First-principles data

amorphous InGaZnO4 of low density (4.75 g/cm³), O atom (bonded to 2 In and 1 Ga; 3.24 Å from the defect) at interstitial H (charge -1; as a hydroxyl; nearest metals Zn at 2.6 Å, In at 2.7 Å, Ga at 2.7 Å, Zn at 2.8 Å and Ga at 2.9 Å) / LAK on r²SCAN geometries (remark: such values missed their lab check; a learned potential made the glass; metals trap two of the electrons, and in HSE06 such forms are almost never as stable as charge +1; includes a lasting rearrangement of the glass) / quadrupole coupling C_Q of ¹⁷O: 4.26 MHz